Calculated properties

Crystal & Space group & System & Functional & Remark & Formation enthalpy [eV] \\
\hline
Sc7NiI12 & R-3, #148 & neutral interstitial Sc, supercell size: 40 atoms, reference: pure elements & DFT-HSE06 & doubtful: it includes the strain energy of another functional's geometry & 1.48 \\
LiAgCl2 & P-4m2, #115 & neutral interstitial Ag, supercell size: 32 atoms, reference: pure elements & r2SCAN+D4 & doubtful: it includes the strain energy of another functional's geometry & 2.04 \\
Ag15InSn4 & P4/mmm, #123 & neutral In antisite on the Ag site (site 3 of 6), supercell size: 40 atoms, reference: pure elements & SevenNet-l3i5 (machine-learned potential) & - & 0.25 \\
SrMgAg5 & I-4m2, #119 & neutral Ag monovacancy (11-fold site), supercell size: 28 atoms, reference: pure elements & DFT-r2SCAN & - & 0.72 \\
TaRhCuGa & F-43m & neutral Ta vacancy, 32-atom cell, from the pure elements & MS-PBEl & doubtful: it includes the strain energy of another functional's geometry & 0.16 \\
ordered GaTe0.5Se0.5 & P-6m2, #187 & neutral Se monovacancy, supercell size: 32 atoms, reference: pure elements & DFT (LDA) & doubtful: it includes the strain energy of another functional's geometry & 2.89 \\
SnGe3 & P3m1 & neutral Sn-on-Ge antisite (site 2 of 6), 32-atom cell, Sn-rich & DFT (LDA) & - & 0.22 \\
Hf4BN3 & Pm-3m, #221 & neutral Hf monovacancy (next to 6 N), supercell size: 32 atoms, reference: pure elements & optPBE-vdW & - & 2.56 \\
MgPd7Te2 & I4/mmm, #139 & neutral Te monovacancy, supercell size: 30 atoms, reference: pure elements & DFT-r2SCAN & - & 2.54 \\
ordered ReSe0.5Te1.5 & P-1, #2 & neutral interstitial Re, supercell size: 36 atoms, reference: pure elements & DFT-PBEsol & doubtful: it includes the strain energy of another functional's geometry & 4.62 \\
Ti3Si & Pm-3n, #223 & neutral O in an interstitial position, 32-atom host supercell, Si-rich regime & SevenNet-l3i5 (machine-learned potential) & - & -3.94 \\
Mg2Y3Sc & P4/mmm, #123 & neutral Y antisite on the Sc site, supercell size: 54 atoms, reference: pure elements & WC & doubtful: it includes the strain energy of another functional's geometry & -0.13 \\
VIr6Rh & P4/mmm & neutral Ir-on-V antisite, 32-atom cell, from the pure elements & DFT-PBEsol & - & 1.99 \\
antifluorite potassium hexabromoiridate(IV) & - & neutral Br monovacancy, supercell size: 36 atoms, reference: pure elements & MS-B86bl & doubtful: it includes the strain energy of another functional's geometry & 0.69 \\
Pt3Cu8 & C2/m, #12 & neutral Cu antisite on the Pt site (next to 11 Cu and 1 Pt), 33-atom host supercell, Pt-rich regime & r2SCAN+SOC & doubtful: it includes the strain energy of another functional's geometry & 0.56 \\
Ir7In & Fm-3m, #225 & neutral Ir antisite on the In site, 32-atom host supercell, In-rich regime & DFT-HSE06 & doubtful: it includes the strain energy of another functional's geometry & 0.25 \\
MoCuAl2 & Cmmm, #65 & neutral Mo antisite on the Cu site, supercell size: 32 atoms, reference: pure elements & MACE-MPA-0 (machine-learned potential) & - & 0.60 \\
ordered Zr2Ga0.5Al0.5 & P4/mcc, #124 & neutral Zr antisite on the Al site, supercell size: 24 atoms, reference: pure elements & MACE-MPA-0 (machine-learned potential) & - & 1.93 \\
Cs4ZnAs2 & R-3m, #166 & neutral Zn monovacancy, supercell size: 28 atoms, reference: pure elements & r2SCAN+D4 & - & 1.61 \\
Na2AgSbCl6 & R3 & neutral Na vacancy (site 1 of 2), 40-atom cell, from the pure elements & r2SCAN+D4 & - & 3.82 \\
MgCo & Fd-3m, #227 & neutral Co monovacancy (site 1 of 2), 24-atom host supercell, Co-rich regime & PET-OMat-S (machine-learned potential) & - & 1.61 \\
Ag2GaSnSe4 & I-4, #82 & neutral Ag monovacancy (site 2 of 2), supercell size: 40 atoms, reference: pure elements & optB88-vdW & doubtful: it includes the strain energy of another functional's geometry & -0.82 \\
vanadium pentoxide (V2O5) & Fdd2, #43 & neutral O monovacancy (site 3 of 3), 28-atom host supercell, O-rich regime & DFT-PBEsol & - & 2.57 \\
hexagonal copper(II) sulfide & - & neutral Cu monovacancy (3-fold site), 36-atom host supercell, S-rich regime & WC & doubtful: it includes the strain energy of another functional's geometry & 0.54 \\